Simulation summary

When KPuO3Cl (Cmcm) is calculated with r2SCAN+U, the opposite-spin valence band edge below the VBM is 0.04 eV and the onset of opposite-spin states above the bottom of the conduction band is 0.41 eV. When Ba2SrNp3N8 (R3m) is calculated with DFT (r2SCAN), the opposite-spin valence band edge below the VBM is 0.02 eV and the onset of opposite-spin states above the bottom of the conduction band is 0.16 eV. We ran DFT (r2SCAN) on Ce3AgGeS7 (P63) and found that its opposite-spin valence band edge below the VBM is 1.08 eV and its onset of opposite-spin states above the bottom of the conduction band is 0.36 eV. We ran r2SCAN+rVV10 on K2Ac2US6 (C2/m) and found that its opposite-spin valence band edge below the VBM is 1.48 eV and its onset of opposite-spin states above the bottom of the conduction band is 0.71 eV. We ran r2SCAN+U on LiAgUCl6 (P-31c) and found that its opposite-spin valence band edge below the VBM is 0.50 eV and its onset of opposite-spin states above the bottom of the conduction band is 0.94 eV. When Rb2NpF7 (C2/c) is calculated with r2SCAN+U, the opposite-spin valence band edge below the VBM is 0.90 eV and the onset of opposite-spin states above the bottom of the conduction band is 1.06 eV. When Cs4Y3USe8 (R-3m) is calculated with r2SCAN+rVV10, the opposite-spin valence band edge below the VBM is 2.08 eV and the onset of opposite-spin states above the bottom of the conduction band is 0.11 eV. We ran r2SCAN+U on Mg2CrSbO6 (P21/m) and found that its opposite-spin valence band edge below the VBM is 1.21 eV and its onset of opposite-spin states above the bottom of the conduction band is 0.04 eV. When Na3Ac2PuSe6 (C2/m) is calculated with r2SCAN+rVV10, the opposite-spin valence band edge below the VBM is 1.02 eV and the onset of opposite-spin states above the bottom of the conduction band is 0.81 eV. When InV3O8 (P1) is calculated with r2SCAN+U, the opposite-spin valence band edge below the VBM is 1.59 eV and the onset of opposite-spin states above the bottom of the conduction band is 0.21 eV. We ran DFT (r2SCAN) on LiPuO2(AsO4) (P-1) and found that its opposite-spin valence band edge below the VBM is 0.49 eV and its onset of opposite-spin states above the bottom of the conduction band is 0.33 eV. We ran r2SCAN+rVV10 on C10H8Cl2CoN2 (P-1) and found that its opposite-spin valence band edge below the VBM is 0.47 eV and its onset of opposite-spin states above the bottom of the conduction band is 0.14 eV.